Simulation summary

When hexagonal Ca3Ag3Au2 (P-62m, No. 189) is calculated with r2SCAN, the avg. Bader vol. (Ca) is 14.1 Å³, the avg. Bader vol. (Ag) is 27.7 Å³ and the avg. Bader vol. (Au) is 30.8 Å³.
We ran r2SCAN on La8CuGe5 (I-4) and found that its plasma frequency is 0.95 eV, its root mean square (RMS) electron velocity on the Fermi surface is 1.13 ×10⁵ m/s, its ρ_0λ product is 64.9 ×10⁻¹⁶ Ω m², its minimum plasma frequency is 0.67 eV, its ω_p,max is 1.06 eV and its product of resistivity and electron mean free path along the most favourable axis is 51.9 ×10⁻¹⁶ Ω m².